Calculated properties

| formula | space group | theory | result |
|---|---|---|---|
| MnSbTe3 | Pnma | r²SCAN+rVV10 | atomic volume 29.5 Å3/atom |
| Hf10Ge7 | P-31m | DFT (r2SCAN) | atomic volume 18.7 Å3/atom |
| Zr2AsP | P6_3/mmc | DFT (r2SCAN) | real part of the dielectric function at 633 nm 3.5; imaginary part of the relative permittivity at 633 nm 18 |
| Ba2SrHf2O7 | I4/mmm | hybrid DFT (HSE06) | calculated energy band gap 5.16 eV |
| RbThTe2Br | P2_1/m | r²SCAN+rVV10 | average QTAIM charge of Rb 0.82 e; average QTAIM charge of Th 2.13 e; average QTAIM charge of Te -1.12 e; average QTAIM charge of Br -0.71 e |
| CoSO4 (cobalt sulfate) | Pmn2_1 | r²SCAN+U | electron density-of-states effective mass 17 mₑ; effective density of states at the conduction band edge at 300 K 1.7e+21 cm^-3; energy offset of the next same-spin conduction band 0.00 eV; effective hole mass 4.4 mₑ; valence band DOS mass 4.5 mₑ; hole effective density of states (Nv) at 300 K 2.4e+20 cm^-3 |
| Na3Sn2ClF6 | R-3c | DFT (r2SCAN) | ab-plane hole mass 0.82 mₑ |
| C7H3N2O6Rb | C2/c | r²SCAN+rVV10 | electron density-of-states effective mass 3.4 mₑ; effective density of states at the conduction band edge at 300 K 1.6e+20 cm^-3; energy separation to the next conduction band 0.21 eV; effective hole mass 42 mₑ; valence band DOS mass 23 mₑ; hole effective density of states (Nv) at 300 K 2.7e+21 cm^-3 |
| La4N2BrCl | P-6m2 | DFT (r2SCAN) | nearest-neighbour La–N distance 2.56 angstrom; nearest-neighbour La–Cl distance 3.12 angstrom; nearest-neighbour La–Br distance 3.24 angstrom |
| RbSbCl6 (rubidium hexachloroantimonate(V)) | C2/c | r²SCAN+rVV10 | electron density-of-states effective mass 2.2 mₑ; effective density of states at the conduction band edge at 300 K 8.2e+19 cm^-3; energy separation to the next conduction band 0.04 eV; effective hole mass 6.7 mₑ; valence band DOS mass 9.6 mₑ; hole effective density of states (Nv) at 300 K 7.5e+20 cm^-3 |
| Cr2TiO5 | C2/c | r²SCAN+U | ∂Eg/∂p -3.6 meV/GPa; calculated band gap volume deformation potential 0.73 eV; calculated direct-gap volume deformation potential aV 0.38 eV; d(log moment)/d(log volume) 0.23; bulk modulus B 201 GPa |
| Mg3Sb | Pm-3m | DFT (r2SCAN) | plasma frequency 6.71 eV; vF,rms 10.5 ×10⁵ m/s; product of electrical resistivity ρ and carrier mean free path λ 11.9 ×10⁻¹⁶ Ω m² |
| Y3Cu4Ag2 | C2/m | DFT (r2SCAN) | E_form -0.22 eV/atom |
| C7H2NBr2Cl | P2_1/m | r²SCAN+rVV10 | hole band mass in a direction inclined at 11° to [001] 1.4 mₑ; mh* (11° from a*) 3.1 mₑ; effective mass of holes in the b direction 4.1 mₑ |
| K2Co(HPO3)2·2H2O | C2/m | r²SCAN+U | magnitude of CQ(Co) 92.1 MHz; highest NQR transition frequency for Co 18.2 MHz; electric field gradient Vzz at P 0.68 ×10²¹ V/m²; electric field gradient asymmetry η at the phosphorus nucleus 0.87 |
| Na3YbBr6 | C2 | r²SCAN+rVV10 | ytterbium 5d occupation number per atom 1.9; ytterbium 4f occupation number per atom 13.2; occupied Yb 4f band center relative to the valence band maximum -1.52 eV; bromine 4p occupation number per atom 5.5; occupied Br 4p band center relative to the valence band maximum -1.08 eV |